Computed values

PBEsol on HSE06 geometries gives a F–Nb defect pair (F_i–Nb_Zr) in monoclinic ZrO2 (charge -2, spin 1, about C1 symmetry, nucleus: F with 3 Zr at 2.20 to 2.40 Å and 5 O at 2.30 to 2.53 Å, part of the defect, 3.28 Å from the atom with the most spin) (remark: in a test radical the isotropic part was over 25% off the all-electron value) an isotropic ¹⁹F hyperfine coupling a of 3.35 MHz and an axial ¹⁹F hyperfine coupling b (A∥ = a + 2b) of 2.50 MHz.

RPBE-D3//r²SCAN+rVV10 gives C2H6 at the clean hexagonal La2O3(0001) surface (coverage 0.83 × 10¹⁴ cm⁻², molecular state) an adsorption energy (negative if bound) of -0.25 eV.

RPBE//rev-vdW-DF2 predicts that Mo(acac)3 on Mo(110) with 11.4 preadsorbed Si atoms per nm² (1.75 nm² cell, acac: acetylacetonate) (remark: the same calculation in rev-vdW-DF2 missed its lab check on clean surfaces; it binds differently on the clean surface) has a change in adsorption energy from the clean surface (positive if weaker) of 2.99 eV.

DD-r²SCAN predicts that a H–La defect pair (H_i–La_Hf) in monoclinic HfO2 (most stable geometry for each charge state) (remark: not checked against measurements) has a relaxation volume (charge +1, Fermi level at the valence band top) of 12.7 Å³ and a relaxation volume (charge +1, Fermi level at the conduction band bottom) of 13.9 Å³.

DFT-r2SCAN gives oxygen vacancy (V_O) in the vicinity of the SiO2/Si(001) interface (1.3 Å into the amorphous SiO2 from interface 1, total charge 0, reaction: Si-Si + HF → Si-F + H-Si) (remark: one path at one site in one model; not checked against measurements) an energy of the initial state relative to the neutral site alone and HF in the gas of -0.05 eV, an energy of the transition state relative to the neutral site alone and HF in the gas of 1.41 eV and an energy of the final state relative to the neutral site alone and HF in the gas of -1.54 eV.

DFT-r2SCAN predicts that the recoil ejection of GaF from the surface of amorphous InGaZnO4 with 2 F substituted for each O at 3.4 per nm², from the bare surface (kick along the outward normal to the group GaF as a whole with ligands that it shared with its neighbours, which has 2 Ga-O, 2 Ga-F and 1 F-Zn bonds to the surface and whose Ga lies 1.52 Å below the highest atom, 1.16 nm² cell at 0 K) (remark: a learned potential made the glass) has a mean Bader charge of the F bonded to it (before the kick) of -0.76 e, a mean Bader charge of the O bonded to it (before the kick) of -1.25 e and a mean Bader charge of the Zn bonded to it (before the kick) of 1.42 e.

r²SCAN ΔSCF on HSE06 geometries predicts that an added S atom (bonded to 2 Zn at 2.24 to 2.26 Å, 1 Al at 2.29 Å and 1 Ga at 2.31 Å; 0.1 Å into the amorphous Al2O3 from the interface) at an O vacancy with added S (charge 0; 0.1 Å into the amorphous Al2O3 from the interface) in a stack of amorphous Al2O3 on amorphous InGaZn4O7 (remark: atoms' shifts narrowly missed their lab check; one small model of the interface; includes a wider rearrangement of the stack) has a core-level S 2p3/2 binding energy (on a scale that puts the mean O 1s line of the amorphous Al2O3 at 531 eV, calibrated to one measured line of each element) of 161.86 eV.

DD-r²SCAN gives a Sn–P defect pair (Sn_Si–P_Si) in α-quartz SiO2 (most stable geometry for each charge state) (remark: not checked against measurements) a relaxation volume (charge +1, Fermi level at the valence band top) of 2.2 Å³, a relaxation volume (charge +1, Fermi level at the conduction band bottom) of 22.9 Å³, a slope of the formation energy with tensile biaxial strain in the (001) plane (charge +1, Fermi level at the valence band top) of 3 meV/%, a slope of the formation energy with tensile strain under uniaxial stress along [100] (charge +1, Fermi level at the valence band top, minimum over orientations) of -30 meV/% and a slope of the formation energy with tensile strain under uniaxial stress along [100] (charge +1, Fermi level at the valence band top, maximum over orientations) of 43 meV/%.

optB88-vdW//rev-vdW-DF2 gives the reaction Hf(N(CH3)2)(Cp)* → Hf(Cp)* + N(CH3)2* on Hf/N-terminated HfN(100) (remark: the same calculation in rev-vdW-DF2 missed its lab check) an activation barrier from the adsorbed reactant of 1.63 eV.

DFT-r2SCAN predicts that an In atom (neighbours O at 2.10, 2.14, 2.15 and 2.20 Å; H at 1.84 Å; nearest metal Zn at 3.00 Å; 1.84 Å from the defect) at interstitial H (charge -1; as H on metal; nearest metals In at 1.8 Å, Ga at 1.9 Å, Zn at 2.5 Å, Zn at 3.2 Å and In at 3.3 Å) in amorphous phase of In-Ga-Zn-O with 2:1:3 cation stoichiometry (remark: such values missed their lab check, which had only other elements; a learned potential made the glass; usually not the lowest form at this charge; includes a lasting rearrangement of the glass) has a quadrupole coupling C_Q of ¹¹⁵In of 317 MHz and a field-gradient asymmetry η of 0.24.

r²SCAN-D4//ωB97X-D3(BJ) gives the reactant complex of the gas-phase ligand exchange MoH(O)2Cl + BH3 → MoH2(O)2 + BH2Cl (singlet) (remark: not checked against measurements) an enthalpy at 298 K relative to the separated reactants of -149.4 kJ/mol.

HSE06 on r²SCAN geometries gives copper interstitial at the Ga-core 30-degree Shockley partial in GaP [F-43m, cubic] (Burgers vector 1/6⟨112⟩, line along ⟨110⟩, glide plane (111), core structure: glide set, with its core atoms paired along the line, one defect per 15.4 Å of line) (remark: the same calculation in r2SCAN missed its lab check in Si; includes the potential of a charged line, which depends on the cell) a binding energy to the dislocation (positive if they attract, Fermi level 0.71 eV above the valence band) of 0.76 eV and a binding energy to the dislocation (positive if they attract, Fermi level 1.96 eV above the valence band) of 1.15 eV.

r²SCAN+rVV10 gives the reaction Si-H* + Cu(dmap)2 → Si-Cu(dmap)* + Hdmap (ligand exchange on a hydrogen-ended surface; dmap = 1-dimethylamino-2-propoxo) on Si(100)-(2×1), with one H on each dimer atom (1.18 nm² cell) (remark: crowded by its periodic images; the saddle may be that of another motion) a zero-point correction to the activation barrier (from the adsorbed state) of 0.05 eV and a zero-point correction to the transition-state energy (relative to the separated reactants) of 0.05 eV.

rev-vdW-DF2 gives the band of the skeletal bend at Mo bonded to Cl, two O and S (one mode per cell) at the reacting site after the step S-H* + MoO2Cl2 → S-MoO2Cl* + HCl on zincblende ZnS(110) surface with one H2S adsorbed per surface Zn atom and 1/3 of the molecules dissociated to SH + H (1.2 nm² per periodic cell) (remark: not checked against measurements; the product may have lower forms) an infrared intensity (per cell, field normal to the surface) of 0.0 km/mol.

rev-vdW-DF2 predicts that the reaction N(CH3)2* → CH3NCH2* + H* on Al/Ru-terminated RuAl(110) has a C-H distance in the transition state (breaking bond) of 1.50 Å, a magnitude of the transition state's imaginary frequency (rigid slab) of 811 cm-1, a net Bader charge on the adsorbate in the transition state of -0.78 e and a zero-point correction to the forward barrier of -0.12 eV.

DFT-PBEsol gives the band of the O-C stretch of CH2 bonded to O and Ru (mixed with the wag of CH2 bonded to O and Ru; one mode per cell) at the reacting site after the step OMe* → H2C=O* + H* (earlier: OMe is adsorbed alone) on bare ruthenium (0001) substrate (1.0 nm² per periodic cell) (remark: such values missed their lab check in r2SCAN+rVV10; the product may have lower forms) a harmonic wavenumber of 924 cm-1.